DFT results

La2CuTiO6 (space group P21/c, no. 14) / DFT-HSE06 / computed band gap 2.96 eV
hafnium oxysulfate (space group Pnma, no. 62) / DFT-r2SCAN / average atomic basin volume of hafnium from Bader analysis 10.3 Å³ / average atomic basin volume of sulfur from Bader analysis 3.4 Å³ / average atomic basin volume of oxygen from Bader analysis 17.0 Å³
NaAlSeS (space group I212121, no. 24) / DFT-r2SCAN / principal component of the electric field gradient at the sodium site 1.00 ×10²¹ V/m² / (Vxx − Vyy)/Vzz at the Na site 0.42 / size of the Na NMR quadrupolar coupling CQ 2.50 MHz / maximum sodium nuclear quadrupole resonance (NQR) frequency 1.29 MHz / principal component of the electric field gradient at the aluminum site 1.06 ×10²¹ V/m² / (Vxx − Vyy)/Vzz at the Al site 0.88
CaAg(SeO3)2 (space group C2/c, no. 15) / r2SCAN shifted to the HSE06 gap / zero-frequency electronic refractive index 2.00 / optical dielectric constant 4.01 / RI at 589 nm 2.31 / birefringence in the long-wavelength limit 0.399 / birefringence at 589 nm 1.010 / direct absorption onset at α = 1 μm⁻¹ 2.25 eV
magnesium selenate (space group Cmce, no. 64) / DFT-HSE06 / computed smallest valence-to-conduction band separation at the same k-point 5.42 eV / computed Eg (with SOC) 5.24 eV
CsCoMo2O8 (space group C2/m, no. 12) / r2SCAN+U / hole effective mass along the b axis 1.6 mₑ / hole effective mass mh* at 21° from [001] 28 mₑ / hole mass along an axis tilted 20° from [101] 36 mₑ
LaNb4S8 (space group C2/m, no. 12) / DFT-HSE06 / magnitude of the largest Nb magnetic moment within atomic spheres 0.43 μB
SrCa2Ti2O7 (space group I4/mmm, no. 139) / DFT-r2SCAN / titanium 3d occupation number per atom 2.0 / normalized first moment of the occupied Ti 3d projected density of states about the VBM -3.41 eV / oxygen 2p occupation number per atom 5.1 / normalized first moment of the occupied O 2p projected density of states about the VBM -2.21 eV